1. Nb3Mo5 [Im-3m]: r2SCAN meta-GGA colour CIELAB (L*) 81, colour CIELAB (a*) -1, colour CIELAB (b*) 0.00, colour CIELAB (C*) 1
2. W3Mo3B4 [Amm2]: r2SCAN meta-GGA colour CIELAB (L*) 82, colour CIELAB (a*) 1, colour CIELAB (b*) 10, colour CIELAB (C*) 10
3. CaNi2Si [P63/mmc]: r2SCAN meta-GGA colour CIELAB (L*) 73, colour CIELAB (a*) 6, colour CIELAB (b*) -4, colour CIELAB (C*) 7
4. Er1 Ge1 Li1 [P-62m, hexagonal]: r2SCAN meta-GGA colour CIELAB (L*) 76, colour CIELAB (a*) 3, colour CIELAB (b*) -4, colour CIELAB (C*) 5
5. As2 Ca1 Ni4 [P4_2/mnm, tetragonal]: r2SCAN meta-GGA colour CIELAB (L*) 77, colour CIELAB (a*) -1, colour CIELAB (b*) 5, colour CIELAB (C*) 5
6. Cu7 Mg2 Y3 [R-3m, rhombohedral]: r2SCAN meta-GGA colour CIELAB (L*) 82, colour CIELAB (a*) -1, colour CIELAB (b*) 13, colour CIELAB (C*) 13
7. Co3 Ir1 [P-6m2, hexagonal]: r2SCAN meta-GGA colour CIELAB (L*) 86, colour CIELAB (a*) 1, colour CIELAB (b*) 1, colour CIELAB (C*) 2
8. Ni2AsSe2 [P63/mmc]: r2SCAN+rVV10 colour CIELAB (L*) 80, colour CIELAB (a*) 1, colour CIELAB (b*) -3, colour CIELAB (C*) 3
9. B3 V1 [C2/m, monoclinic]: r2SCAN meta-GGA colour CIELAB (L*) 77, colour CIELAB (a*) 0.00, colour CIELAB (b*) 4, colour CIELAB (C*) 4
10. Sb3 Se4 [C2/m, monoclinic]: r2SCAN+rVV10 colour CIELAB (L*) 83, colour CIELAB (a*) -1, colour CIELAB (b*) -3, colour CIELAB (C*) 3
11. Ga3 Ge2 Sc3 Zn1 [P-62m, hexagonal]: r2SCAN meta-GGA colour CIELAB (L*) 79, colour CIELAB (a*) 1, colour CIELAB (b*) -1, colour CIELAB (C*) 1
12. In1 Ni1 Ru1 Sc1 [Pmmm, orthorhombic]: r2SCAN meta-GGA colour CIELAB (L*) 76, colour CIELAB (a*) 3, colour CIELAB (b*) 5, colour CIELAB (C*) 6
13. Al1 Mn5 Ta4 [P4/mmm, tetragonal]: r2SCAN meta-GGA colour CIELAB (L*) 79, colour CIELAB (a*) 1, colour CIELAB (b*) 1, colour CIELAB (C*) 1
14. Ca12 Pt1 Zn6 [Im-3, cubic]: r2SCAN meta-GGA colour CIELAB (L*) 84, colour CIELAB (a*) 2, colour CIELAB (b*) 5, colour CIELAB (C*) 6
15. Mn2 V3 W1 [P4/mmm, tetragonal]: r2SCAN meta-GGA colour CIELAB (L*) 79, colour CIELAB (a*) 2, colour CIELAB (b*) 3, colour CIELAB (C*) 3
16. Au12In3Ga [P4/mmm]: r2SCAN meta-GGA colour CIELAB (L*) 87, colour CIELAB (a*) 1, colour CIELAB (b*) 11, colour CIELAB (C*) 11